DFT results

| crystal | case | functional | remark | quadrupole coupling C_Q of ¹⁷O [MHz] |
|---|---|---|---|---|
| amorphous InGaZnO4 of low density (4.75 g/cm³) | O atom (bonded to 1 In, 1 Ga and 1 Zn; to 1 In, 1 Ga and 2 Zn without the defect; 1.73 Å from the defect) at interstitial H (charge -1; as a hydroxyl; nearest metals Zn at 2.4 Å, Zn at 2.4 Å, Zn at 2.5 Å, Zn at 2.5 Å and Ga at 2.6 Å) | HSE06 on r2SCAN geometries | such values missed their lab check; a learned potential made the glass; it may ionize in a larger cell; metals trap two of the electrons, and in HSE06 such forms are almost never as stable as charge +1 | -3.72 |